crystal	symmetry	system	functional	remark	result
rhombohedral Bi2Se3	-	Mn substituting for Bi, atoms exchanged with reservoirs of the pure elements	r2SCAN+rVV10 with HSE06 band edges	not checked against measurements	formation energy with the Fermi level at midgap -0.55 eV; stable charge state q at midgap EF -1 e
aqueous-phase reaction of HF2⁻ with Si(OH)3-SiH2SiH3 (Si cluster model) that breaks the Si-Si bond	-	1 M etchant, 3 more waters treated explicitly, associative channel	LC-ωPBE-D3(BJ)/SMD//B3LYP-D4	this method missed its lab check	reactant-complex free energy at 25 °C, referenced to the free reactants 13.3 kJ mol⁻¹; G(TS1) − G(separated reactants) for Si–F formation at 25 °C 57.7 kJ mol⁻¹; ΔG of the adduct intermediate with respect to the separate reactants at 25 °C 31.3 kJ mol⁻¹; TS2 free energy referenced to the infinitely separated reactants (Si–Si bond rupture and H transfer, 25 °C) 68.8 kJ mol⁻¹; Gibbs free energy of the product complex relative to the separated reactants at 25 °C -92.6 kJ mol⁻¹
zinc-blende GaAs	F-43m	defect pair of a Ga-on-As antisite defect and Cu substituting for Ga, lowest-energy configuration for each charge state	DD-r2SCAN	-	(-/2-) charge transition level above the VBM 0.66 eV; pressure coefficient of the (-1/-2) transition level relative to the valence band maximum 13 meV/GPa; pressure coefficient of the (-1/-2) transition level relative to the conduction band, as depth below the CBM 100 meV/GPa
splitting of Si(OSiH3)(OH)2-OH (model cluster for SiO2) at its Si–O bond by the HF2⁻ anion together with the NH4⁺ cation in aqueous medium	-	3 additional explicit water molecules, 1 M preassociated etchant, associative pathway	ωB97M-V/C-PCM//B3LYP-D4	this method missed its lab check	Gibbs free energy of the product complex relative to the separated reactants at 25 °C 8.1 kJ mol⁻¹
the reaction SiFI* → SiF* + I* on Si/Ti-terminated Ti5Si3(0001)	-	-	harmonic transition-state theory on optB88-vdW//rev-vdW-DF2	the same calculation in rev-vdW-DF2 missed its lab check on barriers; the program warned about an electronic state; the barrier may be far too high, as the top wasn't joined to the reactant; no saddle, as the path falls straight to the products	log₁₀ of the forward rate constant kf (s⁻¹) at 200 °C 5.5; log₁₀ of the forward rate constant kf (s⁻¹) at 300 °C 6.7; log₁₀ of the forward rate constant kf (s⁻¹) at 400 °C 7.6; log10 of the reverse reaction rate per site in s⁻¹ at unit coverages and 300 °C -1.0
additional boron atom in the amorphous Ta4N matrix	-	largest-void insertion with ionic relaxation, mean of the per-site values	r2SCAN meta-GGA	a learned potential made the glass	net atomic charge of B at its resting site from Bader analysis -1.32 e; volume of the Bader basin of B at its resting site 12.1 Å^3; magnetic moment of B at rest 0 Bohr magnetons; relaxed NN distance around B 2.17 Å
O at the fcc Ag Σ5 (210)[001] symmetric tilt GB	-	one segregated atom for every 0.75 nm² of boundary	RPBE	only its sign in r2SCAN was checked against measurements	Rice-Wang strengthening energy per solute atom (positive = strengthening, negative = embrittling), solute left at its as-cleaved site -0.36 eV
hexagonal wurtzite ZnO(0001) hydroxylated to 5.6 bridging OH per nm²	-	etch step *Zn + *OH + HF(g) + HF(g) → *Zn-F + HF(g) + H2O(g) (HF turning OH into H2O, with a second HF as the proton's relay), cell area 1.08 nm²	r2SCAN+rVV10	not checked against measurements; the polar slab has an unscreened field; the product is barely a minimum	final-state energy relative to the separated reactants (products still adsorbed) -2.56 eV; combined desorption energy of the two volatile products 2.14 eV